| compound | space group | system | theory | remark | peak traction (in rigid separation, estimated at r2SCAN's peak opening) [GPa] |
|---|---|---|---|---|---|
| Ti | P6_3/mmc | decohesion between adjacent (11-20) planes, fracture between adjacent planes of atoms initially 1.47 Å apart | r²SCAN+rVV10 on r²SCAN geometries | not checked against measurements; in r2SCAN the structure is unstable, or nearly so, even before it's strained; r2SCAN probably overstates the clean faces' magnetism | 21.8 |